Calculated properties

B<sub>2</sub>Al<sub>5</sub>P<sub>7</sub> in #160, under 4 GPa pressure by hybrid DFT (HSE06) => theoretical minimum direct band gap 2.126 eV